With HSE06, we obtain for oxygen vacancy near the Si$_4$O$_5$N$_2$/Si(001) interface (a-Si$_4$O$_5$N$_2$ side of interface 1, d = 0.6 Å) (remark: one site in one model; one charge is only metastable; this method missed its lab check) an ε(+2/+1) − E$_{VBM}$, Si of -0.09 eV, an ε(+2/0) − E$_{VBM}$, Si of -0.36 eV, an ε(+1/0) − E$_{VBM}$, Si of -0.62 eV, an ε(0/-1) − E$_{VBM}$, Si of 1.62 eV and an ε(-1/-2) − E$_{VBM}$, Si of 1.94 eV. Calculations on the oxygen vacancy (V_O) close to the interface of SnO(001) with amorphous Al$_2$O$_3$ (1.7 Å into the amorphous Al2O3 from interface 1, total charge +1, reaction: H in the O vacancy → the vacancy + H on a nearby anion) with r2SCAN+rVV10 + transition-state theory with a kT/h prefactor (remark: one path at one site in one model; not checked against measurements) yield a log10(k$_{forward}$ [s⁻¹]), ZPE included, at 125 °C of -14.4 and a log10(k$_{forward}$ [s⁻¹]), ZPE included, at 400 °C of -3.0. With DLPNO-CCSD(T)/CBS//B3LYP-D4 plus ωB97M-V/SMD solvation, we obtain for Si–O bond cleavage in Si(OH)F$_2$-OSiH$_3$ (a cluster model of SiO$_2$) by OH⁻ in aqueous solution (no additional explicit waters, 1 M etchant, associative pathway) (remark: this method missed its lab check; with so few waters the barrier may be far off) a Gibbs free energy barrier at 25 °C (largest rise from the reactants or any preceding minimum) of 76.0 kJ mol⁻¹ and a log10 of the Eyring rate constant per bond (s⁻¹) at 25 °C and 1 M etchant of -0.5. With DD-PBE0 on HSE06 geometries, we obtain for a complex of gold at a substitutional site and lithium in an interstitial position ($\mathrm{Au_{Si}}$–$\mathrm{Li_{i}}$) in elemental silicon (q = -1, S = 1/2, approximately C1 symmetry) a total spin population on the Au atoms of 0.18 electrons, a total spin population on the Li atoms of 0.02 electrons and a total spin population on the Si atoms of 0.81 electrons. Calculations on polar orthorhombic (Pca21) HfO2 with Ca on 6.25% of the cation sites and compensating vacancies on 3.12% of the O sites ((001) film at 0% biaxial strain, one quasi-random Hf30Ca2O62 cell, lowest unconstrained path found for polarization reversal in 32 formula units) with r2SCAN+rVV10 (remark: not checked against measurements; the path passes a structure below both polar states) yield a polarization switching barrier of 31.0 meV per formula unit. With rev-vdW-DF2, we obtain for an ordered monolayer of the phosphonic acid C4H11O3P (R-PO(OH)2 → RPO3* + H2, R = butyl) on Au(111) (clean surface) (packing density 4.58 molecules/nm², 1 per supercell) (remark: this kind of calculation missed its lab check; such changes were mostly too negative; without the herringbone reconstruction) a ΔΦ of -0.06 eV. Calculations on the reaction of gaseous Ru(CH$_2$CHCH$_2$)$_2$(cod) with Al(CH$_3$)$_3$ to give Ru(CH$_2$CHCH$_2$)(CH$_3$)(cod) and Al(CH$_2$CHCH$_2$)(CH$_3$)$_2$ (cod: 1,5-cyclooctadiene) with PW6B95-D3(BJ)//ωB97X-D3(BJ) (remark: not checked against measurements; part of the path wasn't followed, so the barrier may be higher) yield a singlet TS enthalpy at 298 K with respect to the isolated reactants (step 1 of 2) of 92.0 kJ mol⁻¹. With r2SCAN with HSE06 band edges, we obtain for tantalum-site barium ($\mathrm{Ba_{Ta}}$) in ferroelectric strontium bismuth tantalum oxide (remark: the host's gap is unsure; the carriers probably lie mostly on the host's atoms) an E(+1/−1) - E$_{VBM}$ of 1.08 eV, an E$_{CBM}$ - E(+1/−1) of 2.68 eV, an E(−1/−3) - E$_{VBM}$ of 1.85 eV and an E$_{CBM}$ - E(−1/−3) of 1.92 eV. With r2SCAN, we obtain for an O atom (bonded to 2 In and 1 Zn at 1.93 to 2.09 Å) in amorphous In-Ga-Zn oxide (In:Ga:Zn = 3:1:1) (defect-free, quenched sample 8) (remark: such values missed their lab check; a learned potential made the glass) a NQCC C_Q for ¹⁷O of 3.90 MHz and a η (EFG) of 0.21. Calculations on a Zn atom (bonded to 3 O at 1.97 to 2.06 Å and 1 Zn at 2.79 Å; 1.8 Å from the defect's centre; 5.6 Å into the amorphous InGaZn4O7 from the interface) at an O vacancy (charge 0; 5.5 Å into the amorphous InGaZn4O7 from the interface) in a stack of amorphous HfO$_2$ on an amorphous InGaZn$_4$O$_7$ substrate with r2SCAN ΔSCF on HSE06 geometries (remark: atoms' shifts narrowly missed their lab check; one small model of the interface) yield a Zn 2p chemical shift from the average binding energy in the bulk-like region of the amorphous InGaZn$_4$O$_7$ in the absence of the defect of -0.13 eV. With r2SCAN, we obtain for magnesium-site vanadium in magnesium monoxide (net spin moment: 0 μB for charge +3, 1 μB for charge +2) a configuration-coordinate difference ΔQ between the q = +3 and q = +2 equilibrium geometries of 1.03 amu^½ Å and a max. atomic displacement, +3/+2 of 0.09 Å. Calculations on the Langmuir–Hinshelwood step MoBr$_4$* + Si* → MoBr$_3$* + SiBr* on Si-precovered (8.9 Si per nm²), Si-terminated Mo$_3$Si(110) (supercell area of 1.35 nm²) with optB88-vdW//rev-vdW-DF2 (remark: the same calculation in rev-vdW-DF2 missed its lab check on clean surfaces' barriers; only an estimate, as no saddle converged) yield an E$_{TS}$(covered) − E$_{TS}$(clean), both relative to the gas phase of 1.61 eV. With HSE06 ΔSCF on r2SCAN+rVV10 geometries, we obtain for an I atom (bonded to Si, and to Si of the surface) of intact adsorbed SiH2I2 on (100)-oriented Si$_{0.5}$Ge$_{0.5}$ with a bare surface (tilted dimers, p(2×2) superstructure) (surface coverage 0.82 nm⁻²) (remark: its lab check passed, but had no case like this; one random arrangement of the alloy; at best metastable, as a reacted form is lower) an I 3d5/2 core-level binding energy (CLBE, from the surface's pre-adsorption vacuum level, aligned to one measured peak) of 625.88 eV. With r2SCAN, we obtain for a complex of nitrogen-site carbon and a nitrogen monovacancy ($\mathrm{C_{N}}$–$\mathrm{V_{N}}$) in boron nitride (space group F$\bar{4}$3m) (charge 0, Cs symmetry, atom: the defect's C, with 4 B as neighbours) a highest local vibrational mode (LVM) frequency with only this atom allowed to move of 1064 1/cm, an Einstein wavenumber along the intermediate principal axis (all other atoms fixed) of 1022 1/cm and an Einstein wavenumber along the softest principal axis (all other atoms fixed) of 912 1/cm. With r2SCAN, we obtain for Mn substituting for Si at the coincidence interface of B20 CoSi(001) with O-terminated α-quartz SiO2(0001) (one solute atom per 1.54 nm², matched at 8:7 surface cells, rotated by 0°, SiO2 strained by 2.9% and 1.8%) (remark: not checked against measurements; an idealized interface, with no sites tried inside the SiO2; the partner has distorted; r2SCAN probably overstates its magnetism; the host has moments that may be an artifact; the interface was relaxed in a higher electronic state; the fracture surfaces are metastable; the conductor would break within itself first; the bare oxygen-rich face may have a lower form) an E$_{seg}$^FS, substitutional solute from bulk CoSi to the CoSi fracture surface (negative = bound) of -0.97 eV. Calculations on a complex of nitrogen-site carbon and aluminum-site calcium ($\mathrm{C_{N}}$–$\mathrm{Ca_{Al}}$) in aluminium nitride (charge +1, spin 1/2, about Cs symmetry, nucleus: Ca with 3 N at 2.17 to 2.23 Å and 1 C at 2.31 Å, part of the defect, 2.23 Å from the atom with the most spin) with PBEsol on HSE06 geometries (remark: this charge is never the stable one; the sign means little, as η is near 1) yield a C$_Q$(⁴³Ca) of 5.36 MHz. With RPBE, we obtain for diffusion of the pair of substitutional Sn and a vacancy on Ni sites along the Σ5 (310)[001] symmetric tilt grain boundary in CsCl-type NiAl (remark: not checked against measurements) a segregation energy relative to the same defect in bulk NiAl (negative = favourable) of -2.63 eV. Calculations on a lone Mn ad-atom directly on GaAs(110), with no layer in between with rev-vdW-DF2 (remark: the same calculation in r2SCAN+rVV10 missed its lab check on metal adatoms) yield an adatom binding energy relative to the free atom (negative = bound) of -2.147 eV. Calculations on a SnS-type PbGeSSe monolayer with Ge and S on top and Pb and Se on the bottom (geometry optimization started from a polar phase) with r2SCAN+rVV10 (remark: not checked against measurements; another form is lower than the polar one) yield a lattice period along the armchair axis of 4.581 Å, a length of the zigzag lattice vector of 3.937 Å, a thickness between the outermost atomic planes of 2.80 Å, an off-centre shift of the cations in the armchair direction of 0.486 Å, a 2D in-plane polarisation of 353 pC/m and an electrostatic potential jump across the slab, top minus bottom vacuum of -1.200 V. Calculations on the reaction of adsorbed SiCH3 with adsorbed H to give adsorbed CH4 and adsorbed Si on the (110) surface of CoSi2 terminated by both Co and Si with harmonic transition-state theory on rev-vdW-DF2 (remark: this method missed its lab check on barriers) yield a log10 of the forward rate constant in site⁻¹ s⁻¹ at 200 °C and unit coverages of -8.8, a log10 of the forward rate constant in site⁻¹ s⁻¹ at 300 °C and unit coverages of -4.9, a log10 of the forward rate constant in site⁻¹ s⁻¹ at 400 °C and unit coverages of -2.2 and a 300 °C reverse rate constant per site at unit coverages, log10(k/s⁻¹) of -1.4. Calculations on an ordered monolayer of the thiol C11H25NS (R-SH → RS* + H*, R = 11-aminoundecyl, H* on a surface anion) on bare TiO$_2$(110) in the rutile structure (packing density 5.23 molecules/nm², 2 per supercell) with rev-vdW-DF2 (remark: sensitive to the slab's thickness; not every molecule is bonded to the surface; protons moved, so the layer isn't quite the equation's product) yield a number of gauche dihedrals in the tail chains of 0 per cell, a number of adsorbate–surface bonds averaged over the molecules of 0.5 per molecule and a length of the bond between the molecule's sulfur atom and the surface titanium atom of 2.39 Å. Calculations on an O atom (neighbours Ga at 1.80 Å (which has 4 O), Ga at 1.84 Å (4 O), Ga at 2.10 Å (5 O); 2.5 Å from the defect) at an O vacancy (charge 0; the missing O was bonded to 4 Ga; nearest metals Ga at 1.2 Å, Ga at 1.7 Å, Ga at 2.2 Å, Ga at 2.5 Å and Ga at 3.5 Å) in Ga$_2$O$_3$ (amorphous) with r2SCAN with a full core hole (remark: such values missed their lab check; a learned potential made the glass) yield an oxygen K-edge absorption threshold shift ΔE relative to the same atom in the absence of the defect of -0.02 eV and an O K-edge absorption centroid shift relative to the same atom without the defect of -0.23 eV. Calculations on the reaction N2H4 → NHNH2* + H* (dissociative adsorption) on clean amorphous InGaZnO$_4$ surface (cell area 1.16 nm²) with rev-vdW-DF2//r2SCAN+rVV10 (remark: not checked against measurements; one patch of a glass that a learned potential made) yield a binding energy of the reactant to the surface (negative if bound) of -1.94 eV, a product energy relative to the isolated reactants of -1.19 eV and a ΔE from the isolated reactants to the product at the lowest-energy site found of -1.69 eV. Calculations on the reaction 1/2 [ScBr3]2(g) + 15/2 SiH2I2(g) → ScSi(s) + 5 SiHI3(g) + 3/2 SiBr2(g) + 5 H2(g) with RPBE//rev-vdW-DF2 (remark: this method missed its lab check, putting depositions too far uphill) yield an electronic energy of reaction of 3.54 eV, a reaction free energy at 200 °C with each gas at 1 bar of 1.66 eV, a reaction free energy at 300 °C with each gas at 1 bar of 1.32 eV and a reaction free energy at 400 °C with each gas at 1 bar of 0.96 eV.